HfSSe, sheet / DFT-HSE06 / IP 6.40 eV
Rb$_2$N$_3$I(100) surface in P4/mbm, no. 127, 9.3 Å thick film / DFT-HSE06 / IP 5.93 eV
RbCaCl$_3$(101) surface in P4/mbm, no. 127, 8.7 Å thick film / DFT-PBEsol / IP 7.08 eV
Zr4S7Se in Cm, sheet, 1 layer / HSE06+D3 / IP 6.91 eV
K2MgGeSe4 in I-42m, (100) surface, 11.9 Å film / PBEsol+D3(BJ) / IP 5.77 eV
CdZn$_2$S$_2$Se(10-10) surface in P6$_3$mc, no. 186, 6.8 Å thick film / vdW-DF3-opt2 / IP 5.98 eV
SrO4Cl2 in Ccce, sheet, 2 layers / rev-vdW-DF2 / IP 4.88 eV
Pb$_3$S$_2$Se(100) surface in Immm, no. 71, 8.4 Å thick film / DFT (LDA) / IP 4.86 eV
CeCs<sub>2</sub>Cl<sub>6</sub> in P-3m1, No. 164, (0001) facet, slab thickness = 18.0 Å / N12-SX / IP 7.78 eV
Ti$_5$Se$_4$(001) surface in I4/m, no. 87, 3.4 Å thick film / HSEsol / IP 3.74 eV
FrCdP(100) surface in P4/nmm, no. 129, 15.7 Å thick film / DFT-HSE06 / IP 3.19 eV
V$_2$GeO$_6$(100) surface in C2/m, no. 12, 13.8 Å thick film / DFT-HSE06 / IP 7.67 eV